Calculated properties

Crystal & Symmetry & System & experiment & Functional & Remark & Result \\
\hline
Cu$_{2}$ThSi$_{2}$ & P4/nmm & (100) face, film thickness 6.1 Å & - & PBEsol & - & calculated band gap 0.00 eV \\
AgNi & P-6m2 & - & - & EAM (force field) & - & volume 14.5 Å³/atom \\
WZ AlAs & - & (11-20) face, film thickness 8.0 Å & AlAs (F-43m): ionisation energy = 6 eV & PBEsol & - & ionization energy 5.54 eV \\
Pd$_{2}$SrAs$_{2}$ & I4/mmm & - & - & r²SCAN & - & energy of formation -0.85 eV/atom \\
Mg3AsBi & Pmm2 & - & - & SevenNet-0 (machine-learned potential) & - & volume 27.7 Å³/atom \\
rocksalt CsH & Fm-3m & - & - & PBEsol & - & static permittivity 9.7 \\
GeSi5 & Pmma & B substituting for Si (site 2 of 5), 1 in 40 & - & PBEsol & - & substitution energy 0.80 eV \\
Si2CGe & Pmn21 & (100) surface, 8.6 Å film & - & PBE & - & calculated band gap 0.39 eV \\
Nb$_{4}$BCP$_{2}$ & P-3m1 & $\mathrm{V_{C}}$[0] center, pure-element reservoirs, 32-atom supercell & - & PBEsol & - & defect formation energy 2.04 eV \\
Cd$_{3}$S$_{2}$Se & P3m1 & (11-20) face, film thickness 6.4 Å & - & PBE & - & electron affinity 4.17 eV \\
WNbC$_{2}$ & P4/mmm & (110) face, film thickness 6.6 Å & - & PBE & - & density of states within about 0.2 eV of the Fermi level 0.582 states/eV per atom \\
AuPt & P-6m2 & (11-20) face, film thickness 7.0 Å & - & PBE & - & work function 5.05 eV \\
GaAlCu$_{2}$O$_{4}$ & P-3m1 & (11-20) face, film thickness 4.4 Å & - & PBE & - & ionization energy 4.71 eV \\
ZnMg$_{5}$O$_{6}$ & C2/m & (100) face, film thickness 13.6 Å & - & rigid-ion Morse (force field) & - & surface energy 2.00 J/m2 \\
WMo & Ama2 & - & - & r²SCAN & - & density of states within about 0.4 eV of the Fermi level 0.466 states/eV per atom \\
CdTeMoO6 & P-421m & sheet, 2 layers & - & PBEsol & - & electron affinity 4.97 eV \\
pyrite-type MgTe$_{2}$ & Pa-3 & - & - & PBE & - & calculated band gap 1.16 eV \\
SnPbSeTe & R3m & (11-20) face, film thickness 6.6 Å & - & HSEsol & - & calculated band gap 0.65 eV \\
InGaS3 & R32 & (10-10) surface, 5.6 Å film & - & PBE & - & surface energy -0.01 J/m2 \\
Sb4S3SeTe2 & - & Sn substituting for Sb (site 3 of 4) in a sheet, 1 in 16 & - & PBEsol & - & lattice constant a 4.015 Å; lattice constant b 6.947 Å; height between the outermost atoms 6.968 Å; mean distance from the doped site to its 6 nearest neighbours 2.888 Å; change in area per atom -0.116 % \\
NbTaCN & P3m1 & $\mathrm{H_{N}}$ center, 25% H-doped & - & PBEsol & - & density of states within about 0.4 eV of the Fermi level 0.444 states/eV per atom \\
Bi2Sb2As2Se2Te7 & - & sheet & - & PBEsol & doubtful & ionization energy 5.07 eV \\
GaScS$_{3}$ & P3m1 & 2D sheet, 1-layer slab & - & LDA & - & cleavage energy 0.33 J/m2 \\
MoWS$_{2}$Te$_{2}$ & P3m1 & $\mathrm{W_{Mo}}$[0] center (next to 6 S), 36 atoms per supercell & - & PBE+D3(BJ) & - & calculated gap between filled and empty levels 0.000 eV \\
hawleyite (CdS) & - & (110) face, film thickness 12.6 Å & CdS (P63mc): electron affinity = 4.5 eV (approximate value) & LDA & - & electron affinity 4.44 eV \\
Zn$_{2}$CdMgO$_{4}$ & Pm & - & - & SevenNet-0+D3(BJ) (machine-learned potential) & - & bulk modulus 123 GPa \\
TiZrPb$_{2}$O$_{6}$ & P4mm & $\mathrm{Nb_{Zr}}$ center, substituted fraction x = 1/4 & - & PBEsol & doubtful & net spin moment of the cell 0.001 μB; largest spin moment on one atom 0.001 μB \\
ordered Mg$_{0.5}$Zn$_{0.5}$O & Pmc2$_{1}$ & $\mathrm{V_{Mg}}$[0] center, pure-element reservoirs, 32-atom supercell & - & PBEsol & - & defect formation energy 8.33 eV \\
beta-GaS & P6$_{3}$/mmc & 2D sheet, number of layers: 2 & - & revPBE+D3(BJ) & - & electron affinity 3.70 eV \\
willemite-II Si3N4 & I-43d & neutral Si vacancy, 28-atom cell & - & PBEsol & doubtful & largest spin moment on one atom 0.232 μB \\
ordered Ta$_{0.5}$Nb$_{0.5}$P & P-6m2 & (11-20) face, film thickness 8.2 Å & - & PBEsol & - & work function 4.19 eV \\
AlGaP2 & P-4m2 & neutral Al-on-Ga antisite (site 1 of 2), 24-atom cell, from the pure elements & - & revPBE+D3 & doubtful: it includes the strain energy of another functional's geometry & defect formation energy -0.37 eV \\